{"formula": "CaIn2Pd", "case": "(001) slab, thickness ≈ 8 Å, Sn substituted for the outermost In", "xc": "PBEsol", "N(E) within ~0.2 eV of EF [states/eV per atom]": 0.738}
{"formula": "AlIrLa", "case": "(010) slab, thickness: approx. 8 Å, indexing: ordered cell, substitution: Ga for outermost Al", "xc": "PBEsol", "N(E) within ~0.2 eV of EF [states/eV per atom]": 0.730}
{"formula": "Ag5Sn", "sg": "Cmmm, No. 65", "case": "(1 0 0) slab, 4.2 Å thick film", "xc": "WC", "N(E) within ~0.2 eV of EF [states/eV per atom]": 0.325}
{"formula": "BaCu2Ni", "sg": "R-3m, No. 166", "case": "(11-20) slab, 8.3 Å thick film", "xc": "PBEsol", "N(E) within ~0.2 eV of EF [states/eV per atom]": 0.590}